Q: What does r2SCAN+rVV10 give for Cl-adsorbed Ag(111) (θ = 10.4 Cl/nm², initially adsorbate-free surface) (0.86 nm² slab cell) (remark: a rebuilt layer, which a real surface needn't reach; from a provisional projection)?
A: The ICOHP averaged over the bonds from added Cl to its Ag neighbours (4 bonded, one or more over 0.6 Å higher than the Cl) is -0.76 eV and the mean ICOBI per Cl–Ag bond for added Cl coordinated to 4 Ag and lying more than 0.6 Å below at least one of them is 0.12.